First-principles data

mBJ gives Ir1 P1 Sb1 [P2_1/c] (+0.8% (001) biaxial strain) (remark: doubtful) an electron effective mass of 1.38 m_e.
PBEsol predicts that Co7 Mn1 Ni2 [P3m1] (remark: doubtful) has a formation energy of 0.01 eV/atom.